Computed values

interstitial F in the subsurface of Si-terminated ZrSi2(021) (c < a < b setting, F coverage 1.6 nm⁻², lowest-energy site at depth 2.58–5.16 Å) was studied in rev-vdW-DF2, where its maximum displacement of the host atoms equals 0.95 Å and its strain energy in the host matrix equals 1.77 eV.